zinc-blende ZnS (F-43m), interstitial Co by DFT-r2SCAN => QTAIM charge of the Co atom with the defect in the +2 charge state 0.88 e, QTAIM charge of the Co atom with the defect in the +1 charge state 0.61 e, QTAIM charge of the Co atom with the defect in the 0 charge state 0.26 e, QTAIM charge of the Co atom with the defect in the -1 charge state 0.02 e